Simulation summary

Calculations on a free-standing (111) film of 6 cation layers cut from polar orthorhombic (Pca21) Hf0.5Zr0.5O2 (polar axis c, Hf and Zr in alternate planes, with 1 × (OH⁻ added on the positive face and H⁺ added on the negative face), doped with 1 Sr for Hf and 1 O vacancy per 45 Å² cell, dopants in the outermost cation layer at the polarization's negative face) with r²SCAN on r²SCAN+rVV10 geometries (remark: the same calculation in r2SCAN+rVV10 missed its lab check; includes a lasting rearrangement of the host; the doped film is only metastable with the dopants in the middle; includes a rearrangement of a face with the dopants in the middle) yield an E_seg, energy with the dopant at the segregated site minus that with it at the film center of -2.394 eV per Sr.